We ran r²SCAN on HSE06 geometries on a pair made of Li on the Zn site and Si on the Ga site (LiZn–SiGa) in indium gallium zinc oxide (P2/m) (Ga and Zn ordered in rows, charge +1, spin 1/2, about C1 symmetry, nucleus: Ga with 4 O at 1.84 to 1.87 Å, 2.66 Å from the atom with the most spin) (remark: the isotropic part lacks core polarization; in a test radical the isotropic part was over 25% off the all-electron value) and found that its A_iso(⁶⁹Ga) is -31.3 MHz and its ⁶⁹Ga anisotropic hyperfine parameter b (A∥ = a + 2b) is -0.29 MHz.
We ran r²SCAN on HSE06 geometries on Pt on the Ga site (PtGa) in wurtzite gallium(III) nitride (P6₃mc) (charge 0, spin 3/2, about C3v symmetry, nucleus: Ga with 4 N at 1.93 to 1.95 Å, 3.21 Å from the atom with the most spin, mean of 6 alike) (remark: the isotropic part lacks core polarization; in a test radical the isotropic part was over 25% off the all-electron value) and found that its A_iso(⁶⁹Ga) is -5.42 MHz and its ⁶⁹Ga anisotropic hyperfine parameter b (A∥ = a + 2b) is -0.71 MHz.
When the As self-interstitial (Asᵢ) in ZB gallium(III) arsenide (charge 0, spin 1/2, about Cs symmetry, nucleus: Ga with 4 As at 2.44 to 2.46 Å, 5.6 Å from the atom with the most spin, mean of 2 alike) is calculated with DD-PBE0 on HSE06 geometries (remark: the isotropic part lacks core polarization), the A_iso(⁶⁹Ga) is 33.9 MHz and the ⁶⁹Ga anisotropic hyperfine parameter b (A∥ = a + 2b) is 3.99 MHz.
We ran HSE on Co on the Ga site (CoGa) in monoclinic gallia (charge +1, spin 1/2, on the Ga site with 6 O at a mean 2.00 Å, about Cs symmetry, nucleus: Ga with 4 O at 1.82 to 1.90 Å, 3.3 Å from the atom with the most spin) (remark: the isotropic part lacks core polarization) and found that its A_iso(⁶⁹Ga) is 12.5 MHz and its ⁶⁹Ga anisotropic hyperfine parameter b (A∥ = a + 2b) is 1.77 MHz.